monoclinic In6Se5S (#8), nanosheet, 2 layers thick
functional: PBE+D3
remark: doubtful
electron affinity χ: 4.77 eV

β-magnesium chloride (#164), nanosheet, 3 layers thick
functional: rVV10
electron affinity χ: 2.57 eV

Mg3ZnO4 (P4/mmm), (110) surface, 6.4 Å film
functional: PBE+D3(BJ)
electron affinity χ: 2.30 eV

α-quartz SiO2 (P3121), (0001) surface, 11.0 Å film
functional: DFT (PBE)
electron affinity χ: 4.72 eV
observed: SiO2 (amorphous): electron affinity 0.9 eV (300 K, approximate)